DFT results

Within r2SCAN (Freysoldt), threefold F beside Ti and La in polar HfO2 at Δμ(O) = −2 eV is found to have an adiabatic detrapping energy of the first captured electron of 1.89 eV, a first-electron relaxation energy of 0.853 eV and an E_binding of 0.655 eV.